DFT results

According to DFT (PBEsol), a (010) film of In1 Ti4 (~8 Å slab cut parallel to {001} of the tetragonal parent structure, with Sn occupying the outermost In sites) has a mean distance to the nearest neighbour of 2.767 Å, a height between the outermost atoms of 6.263 Å and a distance from a replaced site to the nearest atom of the rest of the film of 2.953 Å. At the r2SCAN meta-GGA level, the (101) face of Ag4 Au1 in I4/mmm (8.5-Å-thick slab) shows a surface energy of 1.07 J/m².